When outward C diffusion at NiSi(010) (Ni/Si termination) (lattice setting b < a < c, 1.7 × 10¹⁴ C atoms/cm², initial state the most stable site at depth ≤ 2.15 Å, final state the most stable surface site) is calculated with r2SCAN+rVV10 + harmonic transition-state theory on rescaled rev-vdW-DF2 geometries and vibrations (remark: not checked against measurements; a host atom moved far off its site; the saddle leads to a state with a displaced host atom), the decadic logarithm of the 200 °C rate coefficient in s⁻¹ is 4.8, the decadic logarithm of the 300 °C rate coefficient in s⁻¹ is 6.2 and the decadic logarithm of the 400 °C rate coefficient in s⁻¹ is 7.2.